Computed values

Compound  Space group  Case  Theory  Remark  Result
Mg2SiO4  P-3m1  Ga_Si defect, 1/6 substitution  rSCAN  doubtful: it includes the strain energy of another functional's geometry  substitution energy 5.93 eV
intermetallic CaPd2Ag4  I4/mmm  V_Pd^{0} defect, 28 atoms per supercell  r2SCAN  -  density of states within about 0.4 eV of the Fermi level 0.312 states/eV per atom
ordered In0.4Ga0.4Al0.2N(100) surface  C2  slab thickness = 3.7 Å  PBEsol  -  electron affinity 3.89 eV
intermetallic SrY4In5(110) surface  P4/mmm  slab thickness = 10.6 Å  MACE-MPA-0 (machine-learned potential)  -  surface energy 0.75 J/m2